Compound  System  Functional  Remark  Result
S diffusion along the coincidence interface of Cu(111) with β-Si3N4(0001)  matched at 9:1 surface cells, rotated by 0°, Si3N4 strained by -0.3% and -0.3%  PBEsol  the same calculation in r2SCAN missed its lab check; an idealized interface  energy penalty for substitutional occupancy by S relative to its most stable state there 0.00 eV; relative stability of the S_Cu–V_Cu pair (energy above the most stable S state there) 0.07 eV; energy of the S interstitial/interstitialcy relative to the lowest-energy S configuration there 0.17 eV
intergranular diffusion of S along the Σ5 (210)[001] symmetrical tilt boundary in fcc Ag  -  PBEsol  the same calculation in r2SCAN missed its lab check  energy penalty for substitutional occupancy by S relative to its most stable state there 0.00 eV; energy of the S interstitial/interstitialcy relative to the lowest-energy S configuration there 0.20 eV